Computed values

Task: estimate the DFT-PBEsol result for MgLuNO in P4/mmm.
Answer: compression modulus 167 GPa

Q: What does DFT-PBEsol give for MnFeO$_3$ in R3?
A: The compression modulus is 142 GPa.

Q: What does N12 give for IrGa2 in Fm-3m?
A: The compression modulus is 151 GPa.

Task: estimate the PET-OMAD-S (machine-learned potential) result for SnGeSi$_4$ in I-4m2.
Answer: compression modulus 74 GPa